Calculated properties

formula, symmetry, case, theory, remark, vibrational energy ħω of Ar in the fixed host (lowest of three modes) [meV], vibrational energy ħω of Ar in the fixed host (middle of three modes) [meV], vibrational energy ħω of Ar in the fixed host (highest of three modes) [meV]
TiAl intermetallic, P4/mmm, "argon trapped by the titanium vacancy, Ar coordinated by 4 Ti and 8 Al", r²SCAN, "run without spin, though r2SCAN would give the crystal moments", 14, 14, 23
Ni₃Si (nickel silicide), Pm3̄m, "point defect Arᵢ, another low site, Ar takes a site of Si and pushes that atom out, Ar next to 11 Ni and 2 Si, host Si/Ni displaced off the lattice sites, 0.51 Å from the nearest ideal Si site", r²SCAN, -, 25, 26, 35
TiC (titanium carbide), Fm3̄m, "point defect Arᵢ, another low-energy configuration, substitutional Ar on the C sublattice with the ejected C left off-lattice, Ar with 6 Ti and 12 C neighbors and 0.04 Å from the closest C site of the perfect crystal", r²SCAN, -, 33, 36, 37
ZrSi₂ (zirconium silicide), Cmcm, "Ar interstitial migration, equilibrium site Ar in place of an ejected Si, saddle of highest energy on the (010) in-plane path, Ar with 2 nearest Zr and 6 nearest Si, host Si moved off lattice sites", r²SCAN, -, 19, 22, 35